Calculated properties

| Formula | Symmetry | Case | Theory | Energy relative to the unstrained cell [meV/atom] | Uniaxial stress, positive in tension [GPa] |
|---|---|---|---|---|---|
| tetragonal NaMgAs | P4/nmm, tetragonal | uniaxially strained by +1.5% along [001] | GGA-PBE | 0.757 | 0.794 |